Computed values

- single Zn atom adsorbed on Ta(100): RPBE (remark: the same calculation in r2SCAN+rVV10 missed its lab check on barriers) lowest hopping diffusion barrier 0.431 eV